{"formula": "clean ruthenium (0001) surface", "case": "reaction Ru(EtCp)(NC4H4) → Ru(EtCp)* + NC4H4* (Ru(EtCp)(NC4H4) = (ethylcyclopentadienyl)(pyrrolyl)ruthenium) at a full inhibitor layer of acetylacetone (enol) (bound by Hacac → C5H7O2* + ½ H2; 2.5 per nm²), less one molecule per cell,, 1.57 nm² cell", "xc": "r2SCAN+rVV10", "remark": "the inhibitors move aside, over an unknown barrier", "Bader charge on the reacting N atom in the transition state [e]": -1.25}
{"formula": "amorphous In-Ga-Zn-O (In:Ga:Zn = 2:1:1)", "case": "Zn atom (bonded to 5 O at 1.85 to 2.49 Å), defect-free, quenched sample 7", "xc": "HSE06 on r2SCAN geometries", "remark": "such values missed their lab check; a learned potential made the glass", "electric quadrupole interaction constant C_Q(⁶⁷Zn) [MHz]": -38.5}